Computed values

Calculations on tricarbonyl(trimethylenemethane)ruthenium adsorbed on a full inhibitor layer of (dimethylamino)trimethylsilane (bound by SiMe3(NMe2) + H* → SiC3H9* + C2H7N; 2.5 per nm²), less one molecule per cell, on α-cristobalite SiO2(101) surface with a single-silanol density of 4.9 nm⁻² (cell footprint 1.63 nm²) with rev-vdW-DF2//r2SCAN+rVV10 (remark: not checked against measurements) yield an E_ads of the molecule (negative = bound) of -0.63 eV.
With rev-vdW-DF2//r2SCAN+rVV10, we obtain for HfCl4 adsorbed on a full inhibitor layer of FC6H4NH2 (bound by FC6H4NH2 → C6H5NF* + ½ H2; 2.7 per nm²) on clean W(110) surface (cell footprint 1.48 nm²) (remark: not checked against measurements) an E_ads of the molecule (negative = bound) of -0.47 eV.
Calculations on (cyclopentadienyl)tris(dimethylamido)hafnium adsorbed on a-HfO2 with 6.7 F/nm² (cell footprint 1.19 nm²) with HSE06-D3(BJ)//r2SCAN+rVV10 (remark: not checked against measurements; one patch of a glass that a learned potential made; the slab has a lower form) yield an E_ads of the molecule (negative = bound) of -2.43 eV.
Calculations on H2 adsorbed on amorphous WO3 with 4.1 OH·nm⁻² representing the native oxide on tungsten, following the surface reaction O-H* + MoOCl4 → O-MoOCl3* + HCl (cell footprint 1.46 nm²) with rev-vdW-DF2//r2SCAN+rVV10 (remark: not checked against measurements; one patch of a glass that a learned potential made; the precursor's own reaction is doubtful; the reference surface relaxed to a lower form) yield an E_ads of the molecule (negative = bound) of -0.11 eV.
With rev-vdW-DF2//r2SCAN+rVV10, we obtain for tetrakis(dimethylamido)hafnium adsorbed on a full inhibitor layer of butylphosphonic acid (bound by BuPO3H2 → PC4H10O3* + ½ H2; 5.4 per nm²), less one molecule per cell, on clean Co(0001) surface (cell footprint 1.47 nm²) (remark: not checked against measurements) an E_ads of the molecule (negative = bound) of -0.61 eV.
Calculations on dicobalt hexacarbonyl tert-butylacetylene adsorbed on a full inhibitor layer of aniline (bound by aniline → C6H6N* + ½ H2; 4.5 per nm²), less one molecule per cell, on bare TiN(100) slab (cell footprint 1.78 nm²) with r2SCAN+rVV10 (remark: not checked against measurements) yield an E_ads of the molecule (negative = bound) of -0.86 eV.
Calculations on bis(acetylacetonato)dicarbonylruthenium adsorbed on a full inhibitor layer of acetic acid (bound by AcOH → C2H3O2* + ½ H2; 7.6 per nm²) on bare Ru(0001) (1.57 nm² cell) with optB88-vdW//r2SCAN+rVV10 (remark: not checked against measurements) yield an E_ads of the molecule (negative = bound) of -0.71 eV.
Calculations on H2 adsorbed on a full inhibitor layer of acetic acid (bound by AcOH + OH* → C2H3O2* + H2O; 4.1 per nm²) on amorphous MoO3 slab with a surface OH density of 4.1 per nm², modeling the native oxide on molybdenum (cell footprint 1.46 nm²) with optB88-vdW//r2SCAN+rVV10 (remark: r2SCAN+rVV10 missed its lab check on layers' densities and losses; one patch of a glass that a learned potential made; the reference surface relaxed to a lower form) yield an E_ads of the molecule (negative = bound) of -0.09 eV.
Calculations on tricarbonyl(trimethylenemethane)ruthenium adsorbed on a full inhibitor layer of butanoic acid (bound by nPrCOOH → C4H7O2* + ½ H2; 6.1 per nm²), less one molecule per cell, on clean Cu(111) surface (cell footprint 1.48 nm²) with optB88-vdW//r2SCAN+rVV10 (remark: not checked against measurements) yield an E_ads of the molecule (negative = bound) of -0.54 eV.
With rev-vdW-DF2//r2SCAN+rVV10, we obtain for MoF6 adsorbed on a full inhibitor layer of ethanol (bound by EtOH → C2H5O* + ½ H2; 5.9 per nm²) on clean Mo(110) surface (cell footprint 1.54 nm²) (remark: not checked against measurements; the adsorbed precursor is ionized, so this holds only at about one per cell) an E_ads of the molecule (negative = bound) of -1.98 eV.
With rev-vdW-DF2//r2SCAN+rVV10, we obtain for MoOCl4 adsorbed on Si(100)-(2×1) surface with one NH2 and one H per dimer and all NH2 groups aligned on one side of the row (cell footprint 1.18 nm²) (remark: not checked against measurements; an electron probably moves on adsorption) an E_ads of the molecule (negative = bound) of -1.32 eV.
Calculations on Mo(C6H6)2 adsorbed on a full inhibitor layer of acetylacetone (enol) (bound by Hacac + NH2* → C5H7O2* + NH3; 3.4 per nm²), less one molecule per cell, on amorphous Si3N4 with 4.3 NH2 and 4.3 NH per nm² (1.16 nm² cell) with r2SCAN+rVV10 (remark: not checked against measurements; a structure isn't fully relaxed; one patch of a glass that a learned potential made; the slab has a lower form) yield an E_ads of the molecule (negative = bound) of -0.69 eV.